According to RPBE//rev-vdW-DF2, the surface reaction Ir(MeNC(Me)NMe)(CO)2(a) → Ir(CH3NC(CH3)NCH2)(CO)2(a) + H(a) on Ir(111) with a preadsorbed Al density of 11.2 nm⁻² (1.61 nm² cell, Me-amd: N,N'-dimethylacetamidinate) (remark: the barrier may be far too high, as the path may not begin at the reactant's lowest pose; the search may have missed a lower arrangement of the layer; only an estimate, as no saddle converged) has a transition-state energy referenced to the vapor-phase reactant of -0.59 eV.

At the optB88-vdW//rev-vdW-DF2 level, SiClF3(ads) → SiF3(ads) + Cl(ads) on WSi2(112) (tetragonal, Si termination, F precoverage 9.6 nm⁻²) (periodic surface cell of 1.24 square nanometres) (remark: the same calculation in rev-vdW-DF2 missed its lab check on clean surfaces' barriers; the barrier may be too high, as the path starts above the reactants' lowest state; the surface itself rearranges; the layer rearranges into a higher form than its reference, and a lower one may exist; may include a further rebuilding of the surface) shows a transition-state energy referenced to the vapor-phase reactant of 1.68 eV and a transition-state destabilization relative to the clean surface, both energies referenced to the gas (positive = less stable) of 1.54 eV.